Crystal	Space group	Theory	Result
SrFe3(P2O7)2	P21/c	r²SCAN+U	average Sr Bader charge 1.72 e; average Fe Bader charge 1.55 e; average P Bader charge 3.88 e; average O Bader charge -1.56 e
ordered Hf0.75Ti0.25Fe	P4/mmm	r2SCAN	average Hf Bader charge 1.30 e; average Ti Bader charge 1.28 e; average Fe Bader charge -1.29 e
AsS2	C2	r²SCAN+rVV10	average As Bader charge 0.88 e; average S Bader charge -0.44 e
RbSn2MoF8 (rubidium tin molybdenum fluoride)	P-1	r²SCAN+U	average Rb Bader charge 0.92 e; average Sn Bader charge 1.60 e; average Mo Bader charge 2.15 e; average F Bader charge -0.78 e
KAgPaTe3	Cmcm	r²SCAN+rVV10	average K Bader charge 0.81 e; average Ag Bader charge -0.01 e; average Pa Bader charge 1.91 e; average Te Bader charge -0.91 e
TbCuSb2 (terbium copper antimonide)	P4/nmm	r2SCAN	average Tb Bader charge 1.57 e; average Cu Bader charge -0.10 e; average Sb Bader charge -0.74 e
Ba2Rh3Bi5	Ibam	r²SCAN+rVV10	average Ba Bader charge 1.23 e; average Rh Bader charge -0.71 e; average Bi Bader charge -0.07 e
Nb-Mo-Al compound Nb14MoAl	P4/mmm	r2SCAN	average Nb Bader charge 0.07 e; average Mo Bader charge -0.66 e; average Al Bader charge -0.31 e
ordered Sr0.5Ca0.5RuO4	P-3m1	r2SCAN	average Sr Bader charge 1.70 e; average Ca Bader charge 1.66 e; average Ru Bader charge 2.13 e; average O Bader charge -0.95 e
Ti-Co-Ag compound Ti3Co2Ag	P4/mmm	r2SCAN	average Ti Bader charge 1.22 e; average Co Bader charge -1.36 e; average Ag Bader charge -0.95 e
Ni-Rh-Ir compound Ni6RhIr	P-6m2	r2SCAN	average Ni Bader charge 0.13 e; average Rh Bader charge -0.26 e; average Ir Bader charge -0.55 e
SrCoSi2 (strontium cobalt silicide)	Cmcm	r2SCAN	average Sr Bader charge 1.31 e; average Co Bader charge -0.90 e; average Si Bader charge -0.20 e
green phase BaDy2CuO5	-	r²SCAN+U	average Ba Bader charge 1.54 e; average Dy Bader charge 2.14 e; average Cu Bader charge 1.07 e; average O Bader charge -1.38 e
Cr2Rh5Ir	Amm2	r2SCAN	average Cr Bader charge 1.04 e; average Rh Bader charge -0.30 e; average Ir Bader charge -0.58 e
Ba4InO	I41/a	r2SCAN	average Ba Bader charge 0.99 e; average In Bader charge -2.45 e; average O Bader charge -1.51 e
C24H28F10N2O6	P-1	r²SCAN+rVV10	average C Bader charge 0.56 e; average H Bader charge 0.09 e; average O Bader charge -1.13 e; average N Bader charge -1.23 e; average F Bader charge -0.68 e
CeInTe2 (cerium indium telluride)	R-3m	r²SCAN+rVV10	average Ce Bader charge 1.66 e; average In Bader charge 0.55 e; average Te Bader charge -1.10 e
Ba2CuN2 (barium copper nitride)	I4/mmm	r2SCAN	average Ba Bader charge 1.37 e; average Cu Bader charge 0.27 e; average N Bader charge -1.51 e
BaCoPuS3 (barium cobalt plutonium sulfide)	Cmcm	r2SCAN	average Ba Bader charge 1.48 e; average Co Bader charge 0.56 e; average Pu Bader charge 1.72 e; average S Bader charge -1.25 e
HfNi5	F-43m	r2SCAN	average Hf Bader charge 1.73 e; average Ni Bader charge -0.35 e
Sr2WO5 (strontium tungsten oxide)	C2/c	r2SCAN	average Sr Bader charge 1.63 e; average W Bader charge 3.17 e; average O Bader charge -1.29 e
LaCu2Zn	P63/mmc	r2SCAN	average La Bader charge 1.35 e; average Cu Bader charge -0.58 e; average Zn Bader charge -0.19 e
ordered Ba0.25Sr0.75MoO3	P4/nmm	r²SCAN+U	average Ba Bader charge 1.58 e; average Sr Bader charge 1.65 e; average Mo Bader charge 2.32 e; average O Bader charge -1.32 e
IrPt7	Fm-3m	r2SCAN	average Ir Bader charge 0.12 e; average Pt Bader charge -0.02 e
SrNiIn2	Cmcm	r2SCAN	average Sr Bader charge 1.37 e; average Ni Bader charge -0.70 e; average In Bader charge -0.34 e
Tb3FeB7 (terbium iron boride)	Cmcm	r2SCAN	average Tb Bader charge 1.50 e; average Fe Bader charge 0.38 e; average B Bader charge -0.70 e
Cs2Ra2O3	P21/c	r²SCAN+rVV10	average Cs Bader charge 0.76 e; average Ra Bader charge 1.47 e; average O Bader charge -1.48 e
Ti4Mn3Au	P4/mmm	r2SCAN	average Ti Bader charge 1.17 e; average Mn Bader charge -1.13 e; average Au Bader charge -1.26 e
Zr-Ru-Al compound Zr2Ru3Al	P4/mmm	r2SCAN	average Zr Bader charge 1.56 e; average Ru Bader charge -1.60 e; average Al Bader charge 1.69 e
RuIrO4 (ruthenium iridium oxide)	I41md	r2SCAN	average Ru Bader charge 1.86 e; average Ir Bader charge 1.88 e; average O Bader charge -0.93 e
Ca2RuPt3Si4	P-4m2	r2SCAN	average Ca Bader charge 1.43 e; average Ru Bader charge -0.76 e; average Pt Bader charge -1.88 e; average Si Bader charge 0.89 e
A15 molybdenum	-	r2SCAN	average Mo Bader charge 0.00 e